the gas-phase reaction Hf(NMe2)3(OSiH3) → Hf(NMe2)3 + OSiH3 was studied in r²SCAN-D4//PBE0-D3(BJ) (remark: not checked against measurements), where its DH_298 (bond dissociation enthalpy) equals 564.5 kJ mol⁻¹. the gas-phase reaction SbCl2(hmds) → SbCl2 + hmds (hmds: bis(trimethylsilyl)amido) was studied in CCSD(T)//PBE0-D3(BJ) (remark: not checked against measurements), where its DH_298 (bond dissociation enthalpy) equals 315.2 kJ mol⁻¹.